Crystal  Case  Theory  Remark  Result
H-terminated Si(100)-(2×1) with one H per dimer atom  reaction Si-H* + MgCp2 → Si-Mg(C5H5)* + CpH (ligand exchange on a hydrogen-ended surface), surface supercell of 1.18 nm²  transition-state theory on r2SCAN+rVV10  not checked against measurements  log10 of the rate constant of crossing the barrier in s⁻¹ (from the adsorbed state, 100 °C) -4.6; log10 of the rate constant of crossing the barrier in s⁻¹ (from the adsorbed state, 200 °C) -0.9; log10 of the rate constant of crossing the barrier in s⁻¹ (from the adsorbed state, 300 °C) 1.5; log10 of the rate constant of crossing the barrier in s⁻¹ (from the adsorbed state, 400 °C) 3.2
α-cristobalite SiO2(101) surface with a single-silanol density of 4.9 nm⁻²  reaction O-SiCl3* + NH3 → O-SiCl2(NH2)* + HCl (co-reactant's ligand exchange; following O-H* + SiCl4 → O-SiCl3* + HCl; the grafted Si is bonded to one O of the surface), surface supercell of 1.63 nm²  transition-state theory on ωB97M-V//r2SCAN+rVV10  r2SCAN+rVV10 missed its lab check on barriers; the products lie above the transition state  log10 of the rate constant of crossing the barrier in s⁻¹ (from the adsorbed state, 300 °C) 8.5; log10 of the rate constant of crossing the barrier in s⁻¹ (from the adsorbed state, 400 °C) 9.3